Relaxed structures from a DFT study of Y on Al's site next to Zn on Al's site in Al2O3 (R-3c)

They can include metastable forms, forms that only their symmetry keeps from distorting, and reference structures, such as a clean host or a free molecule. Many lattices were held, and may come from another functional. Learned potentials proposed many of the starting structures, and made any amorphous part.

A supercell with the defect (150 Al, 228 O, 1 Y and 1 Zn atoms, charge -1), relaxed in r2SCAN:
380
Lattice="4.7596 8.2438 12.9963 -4.7596 8.2438 -12.9963 -11.8989 6.8698 8.6642" pbc="T T T"
Al -4.762 8.25 -11.071
Al -7.147 9.617 -10.597
O -5.51 9.502 -9.78
Al -9.513 10.992 -8.905
Al -4.78 8.23 -8.429
O -3.845 6.863 -7.588
O -6.433 8.122 -7.585
O -4.204 9.745 -7.623
O -6.264 11.023 -7.579
Al -7.133 9.627 -6.743
Al -9.516 10.994 -6.258
Al -4.731 10.979 -6.252
Al -2.385 6.895 -6.237
O -3.31 5.482 -5.414
O -5.52 6.736 -5.406
O -7.877 8.354 -5.416
O -5.702 9.621 -5.406
O -7.88 10.883 -5.407
O -3.125 10.925 -5.351
O -10.248 12.477 -5.418
O -5.494 12.481 -5.413
O -12.822 13.738 -5.419
O -3.209 8.249 -5.339
Al -2.386 4.119 -4.577
Al -4.808 8.221 -4.562
Al -11.896 12.369 -4.573
Al -7.139 12.364 -4.578
Al -2.458 12.411 -4.531
Al -4.761 5.49 -4.089
Al -2.43 9.54 -4.147
Al -7.145 9.623 -4.094
Al -14.278 13.74 -4.089
Al -9.517 13.739 -4.093
Al -4.784 13.759 -4.091
O -1.631 11.101 -3.289
O -13.359 12.36 -3.26
O -11.168 13.623 -3.266
O -13.551 15.223 -3.257
O -1.654 2.853 -3.243
O -1.656 5.367 -3.239
O -4.062 6.952 -3.203
O -6.236 8.241 -3.245
O -1.465 8.202 -3.167
O -8.793 9.506 -3.248
O -4.05 9.495 -3.226
O -11.166 11.101 -3.249
O -6.413 11.107 -3.245
O -8.598 12.366 -3.249
O -3.855 12.394 -3.218
O -6.419 13.633 -3.247
O -1.67 13.658 -3.198
Al -2.396 6.85 -2.391
Al -7.142 6.867 -2.404
Al -9.517 10.992 -2.405
Al -4.759 10.988 -2.406
Al -11.9 15.107 -2.412
Al -7.145 15.116 -2.408
Al -2.38 4.116 -1.926
Al -4.758 8.241 -1.919
Al -11.893 12.356 -1.933
Al -7.137 12.364 -1.927
Al -2.377 12.378 -1.915
Al -14.278 16.491 -1.915
O -0.727 1.485 -1.082
O -0.728 4.007 -1.082
O -3.108 5.597 -1.072
O -5.688 6.872 -1.071
O -0.921 6.855 -1.055
O -7.871 8.134 -1.081
O -3.118 8.126 -1.058
O -10.247 9.727 -1.082
O -5.491 9.729 -1.075
O -0.727 9.734 -1.075
O -12.818 10.982 -1.095
O -8.059 10.989 -1.084
O -3.296 10.995 -1.084
O -10.243 12.245 -1.087
O -5.49 12.253 -1.076
O -0.726 12.254 -1.083
O -12.616 13.829 -1.117
O -7.862 13.847 -1.086
O -3.112 13.857 -1.063
O -15.201 15.114 -1.077
O -10.426 15.087 -1.113
O -5.68 15.112 -1.083
O -0.92 15.121 -1.072
O -12.619 16.368 -1.097
O -7.868 16.375 -1.086
Al -4.761 5.496 -0.24
Al -7.14 9.618 -0.24
Al -2.383 9.616 -0.241
Al -14.26 13.718 -0.236
Al -9.51 13.729 -0.246
Al -4.76 13.739 -0.238
Al 0.001 2.747 0.243
Al -7.137 6.871 0.241
Al -2.377 6.868 0.248
Al -9.519 10.988 0.242
Al -4.761 10.992 0.241
Al -0.001 10.993 0.243
Al -11.872 15.093 0.221
Al -7.128 15.111 0.236
Al -2.38 15.111 0.246
O -13.347 17.953 0.932
O -13.479 14.844 1.041
O -11.087 16.555 1
O -1.654 2.639 1.075
O -4.03 4.235 1.083
O -6.215 5.498 1.085
O -1.46 5.494 1.091
O -4.03 6.758 1.088
O -6.409 8.356 1.086
O -1.651 8.358 1.088
O -8.595 9.617 1.084
O -3.838 9.621 1.086
O -11.168 10.874 1.082
O -6.409 10.88 1.086
O -1.652 10.882 1.083
O -13.555 12.417 1.084
O -8.78 12.465 1.08
O -4.029 12.475 1.086
O -10.956 13.716 1.077
O -6.213 13.737 1.084
O -1.456 13.737 1.084
O -8.767 14.981 1.075
O -4.029 15.002 1.086
O -6.395 16.598 1.072
O -1.654 16.596 1.074
O -8.57 17.866 1.069
Zn -14.314 16.451 1.709
Al -2.38 4.12 1.927
Al -9.516 8.244 1.925
Al -4.759 8.245 1.925
Al 0 8.244 1.927
Al -11.912 12.357 1.921
Al -7.138 12.364 1.926
Al -2.378 12.365 1.927
Al -9.466 16.469 1.9
Al -4.757 16.485 1.926
Al -4.755 5.5 2.406
Al -0.005 5.497 2.406
Al -11.897 9.615 2.403
Al -7.137 9.617 2.406
Al -2.38 9.619 2.407
Al -9.521 13.729 2.405
Al -4.754 13.736 2.406
Al 0.002 13.74 2.408
Al -7.128 17.858 2.41
Y -11.973 17.826 2.668
O -3.115 2.862 3.24
O -0.931 4.126 3.245
O -0.732 6.985 3.248
O -3.302 8.245 3.249
O -10.243 9.503 3.248
O -5.487 9.507 3.25
O -0.731 9.509 3.25
O -3.109 11.102 3.25
O -5.678 12.363 3.249
O -0.921 12.364 3.247
O -3.107 13.625 3.248
O -0.736 15.22 3.245
O -7.984 16.436 3.234
O -3.303 16.486 3.247
O -5.48 17.75 3.25
O -5.668 4.131 3.252
O -7.864 5.389 3.251
O -3.11 5.39 3.252
O -5.488 6.983 3.25
O -8.055 8.246 3.25
O -12.625 11.071 3.26
O -7.864 11.097 3.252
O -10.432 12.35 3.251
O -12.624 13.552 3.269
O -7.865 13.614 3.251
O -10.242 15.222 3.25
O -5.47 15.216 3.252
O -9.968 17.74 3.286
O -7.829 19.365 3.254
O -12.78 19.634 3.291
O -12.932 16.172 3.367
Al -0.029 2.741 4.086
Al -7.138 6.873 4.091
Al -2.379 6.873 4.092
Al -9.514 10.987 4.09
Al -4.758 10.991 4.092
Al -0.002 10.992 4.093
Al -11.884 15.003 4.148
Al -7.112 15.09 4.089
Al -2.385 15.111 4.092
Al -9.463 19.271 4.112
Al -2.389 4.133 4.575
Al -9.512 8.245 4.572
Al -4.76 8.244 4.572
Al -0.004 8.247 4.574
Al -11.906 12.324 4.572
Al -7.14 12.359 4.572
Al -2.379 12.365 4.574
Al -9.466 16.485 4.582
Al -4.756 16.489 4.575
O -4.039 4.017 5.413
O 0.723 4.022 5.411
O -6.408 5.612 5.417
O -1.656 5.618 5.414
O -8.596 6.87 5.416
O -3.841 6.872 5.415
O 0.911 6.881 5.416
O -11.166 8.138 5.414
O -6.41 8.133 5.413
O -1.656 8.139 5.412
O -8.787 9.727 5.413
O -4.032 9.729 5.414
O 0.724 9.731 5.415
O -10.973 10.979 5.42
O -6.217 10.99 5.414
O -1.463 10.99 5.413
O -8.788 12.249 5.417
O 0.721 12.248 5.412
O -4.031 12.252 5.414
O -11.163 13.819 5.427
O -6.406 13.844 5.413
O -1.654 13.846 5.413
O -8.585 15.105 5.421
O -3.845 15.107 5.414
O -11.154 16.38 5.402
O -6.401 16.372 5.424
O -4.032 17.975 5.416
O -10.993 19.223 5.368
O -6.212 19.238 5.418
O -8.782 20.504 5.416
O -8.762 17.979 5.458
Al -4.76 5.498 6.26
Al -0.005 5.496 6.258
Al -11.901 9.615 6.263
Al -7.138 9.617 6.258
Al -2.382 9.619 6.258
Al -9.514 13.734 6.264
Al -4.76 13.736 6.259
Al 0.003 13.743 6.26
Al -11.905 17.854 6.258
Al -7.121 17.862 6.27
Al -7.139 6.871 6.74
Al -2.385 6.873 6.738
Al 2.377 6.885 6.742
Al -9.519 10.988 6.74
Al -4.76 10.991 6.739
Al -0.003 10.993 6.738
Al -7.137 15.115 6.74
Al -2.39 15.112 6.736
Al -9.509 19.225 6.746
Al -11.923 15.105 6.759
O -3.304 5.496 7.579
O 1.417 5.538 7.596
O -10.248 6.757 7.58
O -5.488 6.76 7.578
O -0.749 6.773 7.587
O -7.868 8.354 7.578
O -3.112 8.358 7.578
O 1.646 8.367 7.583
O -10.439 9.615 7.581
O -5.68 9.616 7.577
O -0.925 9.619 7.581
O -7.868 10.878 7.576
O -3.11 10.881 7.579
O 1.645 10.881 7.58
O -10.246 12.475 7.581
O -5.491 12.477 7.577
O -0.734 12.468 7.582
O -8.061 13.741 7.577
O -3.308 13.736 7.579
O -10.254 15.003 7.579
O -5.489 15.001 7.582
O -7.865 16.596 7.59
O -10.443 17.863 7.58
O -5.68 17.862 7.583
O -7.862 19.127 7.593
O -10.252 20.714 7.57
Al -9.518 8.242 8.428
Al -4.759 8.244 8.424
Al -0.003 8.25 8.423
Al -11.897 12.359 8.428
Al -7.142 12.365 8.419
Al -2.38 12.366 8.422
Al -9.52 16.487 8.422
Al -4.759 16.486 8.423
Al -11.899 20.611 8.424
Al -7.138 9.617 8.904
Al -2.381 9.619 8.904
Al 2.377 9.621 8.906
Al -9.522 13.741 8.904
Al -4.759 13.739 8.904
Al -7.14 17.862 8.909
O -4.028 6.982 9.739
O -10.977 8.24 9.739
O -6.216 8.242 9.74
O -1.463 8.248 9.749
O -8.79 9.504 9.735
O -4.029 9.507 9.741
O 0.726 9.51 9.747
O -11.17 11.108 9.738
O -6.405 11.108 9.728
O -1.65 11.101 9.746
O -8.599 12.374 9.728
O -3.834 12.365 9.738
O 0.919 12.358 9.749
O -11.17 13.632 9.748
O -6.412 13.635 9.738
O -8.792 15.227 9.745
O -4.032 15.223 9.747
O -10.979 16.489 9.746
O -6.218 16.489 9.745
O -8.793 17.749 9.745
O -11.169 19.346 9.744
O -11.17 21.872 9.747
O 0.719 6.993 9.754
O 3.299 8.257 9.759
O -1.655 13.623 9.75
Al 2.368 6.889 10.606
Al -9.512 10.993 10.575
Al -4.76 10.995 10.582
Al -0.002 10.992 10.589
Al -7.139 15.116 10.586
Al -9.518 19.237 10.589
Al -4.764 8.245 11.072
Al -0.005 8.247 11.07
Al -7.132 12.377 11.06
Al -2.378 12.367 11.068
Al -9.519 16.489 11.069
Al -4.758 16.49 11.07
O 1.646 8.137 11.915
O -10.277 9.739 11.882
O -5.482 9.743 11.893
O -0.728 9.731 11.911
O -8.061 11.017 11.854
O -3.293 10.996 11.909
O 1.457 10.99 11.915
O -10.255 12.272 11.903
O -5.468 12.28 11.877
O -0.729 12.256 11.914
O -7.866 13.863 11.905
O -3.106 13.854 11.912
O -10.444 15.12 11.909
O -5.679 15.123 11.908
O -7.866 16.382 11.907
O -10.251 17.969 11.912
O -10.247 20.491 11.906
Al -4.758 13.749 12.748
Al -7.137 9.649 12.755
Al -2.376 9.619 12.754
Al 2.381 9.618 12.756
Al -9.52 13.755 12.754
Al -7.139 17.865 12.754
Al -9.541 11.024 13.2
Al -4.748 11.009 13.224
Al 0.003 10.993 13.236
Al -7.143 15.129 13.23
Al -9.524 19.22 13.238
O -6.382 10.987 14.003
O 0.922 9.617 14.078
O -1.64 10.884 14.08
O -8.804 12.52 14.057
O -4.017 12.49 14.075
O -6.207 13.772 14.069
O -8.798 15.025 14.064
O -4.024 15.009 14.079
O -6.408 16.601 14.079
O -8.597 17.851 14.072
Al -7.148 12.425 14.888
Al -2.371 12.367 14.92
Al -9.522 16.493 14.921
Al -4.755 13.741 15.4
O -5.686 12.365 16.241
O -7.859 13.736 16.226
O -5.476 15.232 16.249
O -8.065 16.508 16.249
Al -7.133 15.155 17.087
Al -7.173 12.423 17.575
Al -2.357 12.374 17.568
O -6.409 13.864 18.417
Al -4.759 13.743 19.258
Al -7.142 15.114 19.739
